With r2SCAN+rVV10, we obtain for Tb7MnI12 in R-3 a hole effective mass m$_h$* in the (001) plane of 3.2 m_0 and a c-axis hole mass m$_h$,c of 4.0 m_0.
With r2SCAN+rVV10, we obtain for monoclinic Nd[B(OH)$_4$](SO$_4$)·2H$_2$O in P2$_1$/m a c-axis hole mass m$_h$,c of 7.9 m_0 and a hole effective mass along b of 19 m_0.
Calculations on tetragonal PbLi$_2$RbF$_5$ in P4/mmm with r2SCAN yield a hole effective mass m$_h$* in the (001) plane of 2.9 m_0.
With r2SCAN, we obtain for scheelite-type TcNaO$_4$ a hole effective mass m$_h$* in the (001) plane of 3.8 m_0 and a c-axis hole mass m$_h$,c of 6.2 m_0.
With r2SCAN, we obtain for rhombohedral In$_2$MgGeO$_6$ in R3 a hole effective mass m$_h$* in the (001) plane of 2.9 m_0 and a c-axis hole mass m$_h$,c of 3.6 m_0.
Calculations on Ba3Sr2Cl10 in R-3m with r2SCAN+rVV10 yield a hole effective mass m$_h$* in the (001) plane of 2.8 m_0 and a c-axis hole mass m$_h$,c of 34 m_0.
With r2SCAN, we obtain for tetragonal Cr$_{12}$Ga$_2$Zn$_3$S$_{24}$ in I$\bar{4}$m2 a hole effective mass m$_h$* in the (001) plane of 3.5 m_0.
With r2SCAN+rVV10, we obtain for triclinic C$_{13}$H$_{12}$N$_2$O$_3$ in P$\bar{1}$ a hole effective mass at 5° from [110] of 5.5 m_0 and a hole effective mass at 8° from [1$\bar{1}$0] of 22 m_0.